1. W₃TaTi₄C₄ (space group Cm, monoclinic): DFT-r2SCAN lattice constant a 10.58 Å, lattice constant b 5.900 Å, lattice constant c 5.958 Å, density 10.50 g/cm³, mean distance to the nearest neighbour 2.101 Å, β of the conventional cell 124.2 °
2. Al₃ScO₆ (space group R3, rhombohedral), biaxial ε∥ = -1.5%, (0001) plane: DFT-PBEsol lattice constant a 4.847 Å, lattice constant c 13.36 Å, density 4.068 g/cm³, mean distance to the nearest neighbour 1.872 Å, shortest distance from O to its first shell of neighbours 1.846 Å, longest distance from O to its first shell of neighbours 2.189 Å
3. NbTaSc₂N₄ (space group P3m1, trigonal), biaxial ε∥ = +1.2%, (11-20) plane: DFT-PBE lattice constant a 3.110 Å, lattice constant c 21.50 Å, density 7.813 g/cm³, mean distance to the nearest neighbour 2.213 Å, shortest distance from Sc to its first shell of neighbours 2.199 Å, longest distance from Sc to its first shell of neighbours 2.288 Å
4. palladosilicide (Pd₂Si), pressurized to 7.5 GPa: DFT-PBEsol lattice constant a 6.428 Å, lattice constant c 3.371 Å, density 9.951 g/cm³, mean distance to the nearest neighbour 2.438 Å, shortest distance from Si to its first shell of neighbours 2.390 Å, longest distance from Si to its first shell of neighbours 2.598 Å [observed: Pd2Si (Fe2P type (C22), P-62m) at ambient pressure: a = 6.496 Å (Pd-rich limit); Pd2Si (P-62m) at ambient pressure: density = 9.59 g/cm³]
5. Hg₃Fe₃MgO₈ (space group C2/m, monoclinic): PBE+U lattice constant a 11.08 Å, lattice constant b 6.387 Å, lattice constant c 6.494 Å, β of the conventional cell 124.6 °
6. SnO₂ (space group P6₂22, hexagonal): DFT-PBE lattice constant a 6.034 Å, lattice constant c 6.646 Å, density 3.583 g/cm³, mean distance to the nearest neighbour 1.951 Å, shortest distance from Sn to another atom 1.951 Å [observed: SnO2 (tetragonal, P42/mnm): density = 6950 kg/m³ (293 K)]
7. Ga₂CS (space group R3m, rhombohedral): DFT (LDA) (remark: doubtful) lattice constant a 3.472 Å, mean distance to the nearest neighbour 2.066 Å
8. Zn₂HgMgS₄ (space group P3m1, trigonal), P3m1-type order, 20% pairs of dissimilar atoms: DFT-r2SCAN lattice constant a 3.931 Å, lattice constant c 13.05 Å, density 4.600 g/cm³, mean distance to the nearest neighbour 2.386 Å
9. MnZrSr₂O₆ (space group P4/mmm, tetragonal): DFT-PBE (remark: not the ground state) lattice constant a 4.058 Å, lattice constant c 7.930 Å, density 5.308 g/cm³, mean distance to the nearest neighbour 2.117 Å
10. WMoSSe3 (space group P3m1), -0.8% uniaxial strain along [11-20]: PBE+D3(BJ) lattice constant a 3.243 Å, lattice constant c 25.24 Å, density 7.966 g/cm³, mean distance to the nearest neighbour 2.486 Å, shortest distance from S to its first shell of neighbours 2.408 Å, longest distance from S to its first shell of neighbours 2.421 Å
11. ScInAl2N4 (space group I-4), +2% biaxial strain in the (001) plane: DFT-PBE lattice constant a 4.820 Å, lattice constant c 8.887 Å, density 4.339 g/cm³, mean distance to the nearest neighbour 1.981 Å, shortest distance from In to its first shell of neighbours 2.199 Å, longest distance from In to its first shell of neighbours 2.199 Å
12. Ga₂Sc₅N₇ (space group R-3m, rhombohedral), biaxial ε∥ = +1.5%, (0001) plane: DFT-PBE lattice constant a 3.213 Å, lattice constant c 53.00 Å, density 4.858 g/cm³, mean distance to the nearest neighbour 2.235 Å, shortest distance from N to its first shell of neighbours 2.206 Å, longest distance from N to its first shell of neighbours 2.269 Å
13. ordered Hf₀.₅Ti₀.₅Se₂ (space group Cmmm, orthorhombic), +3% uniaxial strain parallel to [100]: DFT-r2SCAN lattice constant a 9.099 Å, lattice constant b 8.946 Å, lattice constant c 3.664 Å, density 6.037 g/cm³, mean distance to the nearest neighbour 2.560 Å, shortest distance from Hf to its first shell of neighbours 2.587 Å
14. VMnO₄ (space group Cmcm, orthorhombic): DFT (LDA) lattice constant a 5.484 Å, lattice constant b 8.149 Å, lattice constant c 5.640 Å, density 4.476 g/cm³, mean distance to the nearest neighbour 1.740 Å, shortest distance from Mn to its first shell of neighbours 1.853 Å
15. hexagonal La₂O₃ (space group P-3m1, trigonal), biaxial ε∥ = +1%, (0001) plane: DFT-PBE lattice constant a 3.977 Å, lattice constant c 6.108 Å, density 6.466 g/cm³, mean distance to the nearest neighbour 2.458 Å, shortest distance from O to its first shell of neighbours 2.386 Å, longest distance from O to its first shell of neighbours 2.748 Å [observed: unstrained La2O3 (A-type, P-3m1): a = 3.939, c = 6.128 Å; unstrained La2O3 (hexagonal, P-3m1): density = 6.51 g/cm³ (X-ray)]
16. Sn₂CSiO₈ (space group C2, monoclinic): DFT-PBE lattice constant a 6.892 Å, lattice constant b 6.801 Å, lattice constant c 7.321 Å, density 3.925 g/cm³, mean distance to the nearest neighbour 1.598 Å, β of the conventional cell 90.95 °